Calculated properties

compound, case, method, remark, ¹⁷O isotropic hyperfine coupling constant [MHz], smallest-magnitude principal component of the oxygen-17 hyperfine interaction [MHz], principal ¹⁷O HFCC (middle in magnitude) [MHz], oxygen-17 principal hyperfine parameter A of largest magnitude [MHz]
a-InGaO (In:Ga = 2:1), "O atom (neighbours Ga at 1.84 Å (which has 5 O), In at 2.08 Å (6 O), In at 2.25 Å (6 O); 2.83 Å from the defect) at interstitial H (charge 0; as H on metal; nearest metals In at 2.1 Å, Ga at 2.7 Å, In at 2.8 Å, In at 3.2 Å and Ga at 3.2 Å)", LAK on r2SCAN geometries, a learned potential made the glass; the structure isn't a minimum in HSE06; this form is never the stable one in HSE06, -12.6, -5.9, -6.2, -25.9
reduced-density amorphous InGaZnO4 (ρ = 4.75 g cm⁻³), "O atom (neighbours Ga at 1.85 Å (which has 4 O), Zn at 1.90 Å (4 O), Zn at 1.94 Å (4 O); 2.35 Å from the defect) at interstitial H (charge 0; as H on metal; nearest metals Zn at 1.8 Å, Zn at 1.8 Å, In at 2.7 Å, Ga at 2.9 Å and In at 3.1 Å)", LAK on r2SCAN geometries, a learned potential made the glass; the structure isn't a minimum in HSE06; this form is never the stable one in HSE06, -53.3, -33.5, -33.9, -92.5
a-GaZnO (Ga:Zn = 1:5), "O atom (neighbours Ga at 1.83 Å (which has 4 O), Zn at 1.91 Å (2 O), Zn at 1.95 Å (4 O); 3.79 Å from the defect) at an O vacancy holding one H (charge 0; as H on metal; the missing O was bonded to 4 Zn; nearest metals Zn at 1.7 Å, Zn at 2.1 Å, Zn at 2.2 Å, Zn at 2.7 Å and Ga at 3.2 Å)", DFT (r2SCAN), not checked against measurements; a learned potential made the glass; it may ionize in a larger cell; this form is never the stable one in HSE06, -70.5, -65.1, -65.5, -80.9
a-InGaO (In:Ga = 1:1), "O atom (neighbours Ga at 1.85 Å (which has 4 O), Ga at 1.86 Å (3 O), In at 2.16 Å (5 O); 2.89 Å from the defect) at an O vacancy (charge +1; the missing O was bonded to 3 Ga; nearest metals Ga at 2.0 Å, Ga at 2.0 Å, Ga at 2.4 Å, In at 3.4 Å and Ga at 3.7 Å)", HSE06 on r2SCAN geometries, not checked against measurements; a learned potential made the glass; it may ionize in a larger cell; this form is never the stable one in HSE06, -98.0, -90.0, -91.0, -115
a-GaZnO (Ga:Zn = 1:1), "O atom (neighbours Ga at 1.90 Å (which has 4 O), Ga at 1.93 Å (4 O), Zn at 1.99 Å (3 O), Zn at 2.20 Å (4 O); 2.45 Å from the defect) at an O vacancy holding two H (charge +1; as two H on metals; the missing O was bonded to 2 Ga and 1 Zn; nearest metals Ga at 2.0 Å, Zn at 2.0 Å, Ga at 2.4 Å, Zn at 3.1 Å and Ga at 3.2 Å)", HSE06 on r2SCAN geometries, a learned potential made the glass; the structure isn't a minimum in HSE06; this form is never the stable one in HSE06, -44.8, -36.2, -36.3, -61.8
glassy Ga2O3, "O atom (neighbours Ga at 1.87 Å (which has 5 O), Ga at 1.89 Å (5 O), Ga at 1.93 Å (3 O); 2.9 Å from the defect) at an O vacancy (charge +1; the missing O was bonded to 3 Ga; nearest metals Ga at 1.6 Å, Ga at 2.8 Å, Ga at 2.9 Å, Ga at 3.2 Å and Ga at 3.3 Å)", LAK on r2SCAN geometries, not checked against measurements; a learned potential made the glass; this form is never the stable one in HSE06, -39.7, -29.3, -29.7, -60.2
amorphous In-Ga-Zn oxide (In:Ga:Zn = 3:1:1), "O atom (neighbours Zn at 2.03 Å (which has 4 O), Ga at 2.14 Å (4 O), In at 2.20 Å (4 O), In at 2.26 Å (6 O); 2.7 Å from the defect) at an O vacancy (charge +1; the missing O was bonded to 2 In and 1 Ga; nearest metals Ga at 1.8 Å, In at 2.0 Å, In at 2.9 Å, In at 3.3 Å and Zn at 3.3 Å)", LAK on r2SCAN geometries, not checked against measurements; a learned potential made the glass; this form is never the stable one in HSE06, -164, -145, -145, -203
amorphous In-Ga-Zn oxide (In:Ga:Zn = 5:1:6), "O atom (neighbours Zn at 1.96 Å (which has 4 O), In at 2.11 Å (6 O), Zn at 2.13 Å (5 O), In at 2.14 Å (4 O); 3.0 Å from the defect) at an O vacancy (charge +1; the missing O was bonded to 3 In and 1 Zn; nearest metals Zn at 1.8 Å, In at 2.3 Å, In at 2.5 Å, In at 2.8 Å and In at 2.9 Å)", DFT (r2SCAN), not checked against measurements; a learned potential made the glass; it may ionize in a larger cell; this form is never the stable one in HSE06, -58.2, -44.7, -44.9, -84.9